Formula & Space group & System & Theory & Result \\
\hline
monoclinic K3HoBi2Se6 & #12 & - & r2SCAN+rVV10 & 4p-projected electron count per Se site in the occupied bands 4.9; barycentre of the filled part of the Se 4p band referenced to the valence band edge E_v -1.57 eV \\
monoclinic K3Pu2ZrS6 & #12 & - & r2SCAN+rVV10 & cell volume per atom 25.3 Å3/atom \\
tetragonal Rb2BaNp2O7 & #139 & - & r2SCAN & absolute value of the spin moment μ_S at the Np site (SOC included) 1.60 μB \\
tetragonal Zr2VNi9 & #123 & - & r2SCAN & unscreened intraband plasma energy 2.31 eV; smallest principal value of unscreened ħω_p 1.84 eV; lowest volume plasmon energy E_p 15.15 eV; solar energy absorption of an opaque layer 38 %; daylight transmittance of a 10 nm film 10 %; spectral width of the hyperbolic regime 0.00 eV \\
monoclinic NiPdS4 & #15 & - & r2SCAN+rVV10 & principal EFG component V_zz at the Ni site -15.3 ×10²¹ V/m²; Ni quadrupolar asymmetry parameter η_Q 0.18; size of the Ni NMR quadrupolar coupling C_Q 59.8 MHz; highest zero-field quadrupole resonance frequency of the Ni nuclei 30.1 MHz \\
orthorhombic MnCu4Ga & #65 & - & r2SCAN & size of the Ga NMR quadrupolar coupling C_Q 5.15 MHz; highest zero-field quadrupole resonance frequency of the Ga nuclei 2.85 MHz \\
BaHCl3 & P21/c & - & r2SCAN with spin–orbit coupling & r2SCAN band gap with spin-orbit coupling 6.15 eV \\
PbIrBr6 & C2/m & - & r2SCAN+rVV10 & 6s-projected electron count per Pb site in the occupied bands 1.9; occupied Pb 6s band centre relative to E_F -7.18 eV; 6p-projected electron count per Pb site in the occupied bands 1.4; 5d-projected electron count per Ir site in the occupied bands 7.5; occupied Ir 5d band centre relative to E_F -2.66 eV; 4p-projected electron count per Br site in the occupied bands 5.2 \\
tetragonal Y5PdCu4 & #123 & - & r2SCAN & real part of the dielectric function at 633 nm -4.1; Im(ε) at 633 nm 5.8 \\
Hf6Ni2S & C2/m & - & r2SCAN & N(E_F) including spin-orbit coupling 0.75 per eV per atom; cohesive energy including spin-orbit coupling 5.92 eV atom⁻¹ \\
cubic Tb5Mg24 & #217 & - & r2SCAN & volume-normalized absorption cross section of a small nanosphere in water (400–700 nm) 15 μm²/μm³; volume-normalized absorption cross section of a small nanosphere in water (700–1350 nm) 3.7 μm²/μm³ \\
tetragonal Rb2CuBr4 & #123 & - & r2SCAN+rVV10 & hole effective mass in the ab plane 2.1 m_e \\
tetragonal NaBa2Ag2 & #127 & - & r2SCAN & average partial charge on sodium by Bader partitioning 0.41 e; average partial charge on barium by Bader partitioning 1.09 e; average partial charge on silver by Bader partitioning -1.30 e \\
rhombohedral Sc2CrHfS6 & #146 & - & r2SCAN & absolute value of the spin moment μ_S at the Cr site (SOC included) 3.30 μB \\
LaMnRuAs2 & I-4m2 & 99Ru Mössbauer spectrum & r2SCAN & chemical isomer shift of Ru relative to ruthenium metal -0.52 mm/s; quadrupolar coupling constant at the Ru nucleus 0.39 mm/s; principal EFG component V_zz at the Ru site 5.00 ×10²¹ V/m²; Ru quadrupolar asymmetry parameter η_Q 0.10 \\
monoclinic CoPtTe4 & #10 & - & r2SCAN+rVV10 & 3d-projected electron count per Co site in the occupied bands 8.0; occupied Co 3d band centre relative to E_F -1.66 eV; 5d-projected electron count per Pt site in the occupied bands 8.9; occupied Pt 5d band centre relative to E_F -4.05 eV; 5s-projected electron count per Te site in the occupied bands 1.9; occupied Te 5s band centre relative to E_F -11.64 eV \\